First-principles data

| Crystal | Space group | Case | Functional | Remark | Isotropic ¹¹B hyperfine coupling constant [MHz] | Axial part b of the boron-11 hyperfine tensor (where A∥ = a + 2b) [MHz] |
|---|---|---|---|---|---|---|
| h-boron nitride | P63/mmc, hexagonal | B_N–B_N center, at the measured lattice, charge -1, spin 1/2, about Cs symmetry, nucleus: B with 3 N at 1.45 to 1.47 Å, 3.1 Å from the atom with the most spin, mean of 2 alike | r2SCAN on HSE06 geometries | in a test radical the isotropic part was over 25% off the all-electron value | 1.20 | 0.83 |